Simulation summary

compound, case, method, remark, principal component of A(¹⁴N) with the smallest absolute value [MHz], principal component of A(¹⁴N) with the second-largest magnitude [MHz], A(¹⁴N) principal value (largest in magnitude) [MHz], part of the ¹⁴N hyperfine constant a_iso due to core-electron spin polarization [MHz]
α-gallium nitride, "N-on-Ga antisite defect (N(Ga)), charge +3, spin 1/2, about Cs symmetry, nucleus: N with 4 Ga at 1.93 to 1.96 Å, 2.98 Å from the atom with the most spin, mean of 2 alike", HSE06, -, 1.85, 1.86, 8.96, -2.26
beta-silicon nitride, "complex formed by a C-on-N substitution and a B-on-Si substitution (C(N)–B(Si)), charge +1, spin 1/2, on the N site with 3 Si at a mean 1.73 Å, about C1 symmetry, nucleus: N with 3 Si at 1.73 to 1.74 Å, 2.77 Å from the atom with the most spin", HSE06, -, 7.04, 7.13, 14.1, -2.07
sinoite (disilicon dinitride oxide), "complex formed by a H interstitial and a P-on-Si substitution (H(i)–P(Si)), charge +1, spin 1/2, about C1 symmetry, nucleus: N with 3 Si at 1.72 to 1.73 Å, 2.52 Å from the atom with the most spin", HSE06, this charge is never the stable one, 3.92, 3.93, 10.0, -1.74
monoclinic hafnia, "complex formed by a N interstitial and a F-on-O substitution (N(i)–F(O)), charge +1, spin 1/2, on the O site with 3 Hf at a mean 2.08 Å, about C1 symmetry, nucleus: N with 1 O at 1.39 Å and 4 Hf at 2.20 to 2.92 Å, part of the defect and with the most spin", HSE06, this charge is never the stable one, -11.5, -14.5, 104, -39.1